Simulation summary

## amorphous SiO2 with 4.1 OH/nm², reaction Ru(tmm)(CO)3 → Ru(tmm)(CO)2* + CO (Ru(tmm)(CO)3 = tricarbonyl(trimethylenemethane)ruthenium) at a full inhibitor layer of CF3COOH (bound by CF3COOH + OH* → C2O2F3* + H2O; 3.4 per nm²), less one molecule per cell,, 1.45 nm² supercell, gas pressure 10 Pa
transition-state theory on r²SCAN+rVV10 results
remark: not checked against measurements; an unconfirmed saddle; one patch of a glass that a learned potential made; the slab has a lower form; with estimated vibrations
log10 of net reaction events per site per second at 150 °C, disregarding competing reactions: -17.4
log10 of net reaction events per site per second at 250 °C, disregarding competing reactions: -14.4
log10 of net reaction events per site per second at 350 °C, disregarding competing reactions: -12.3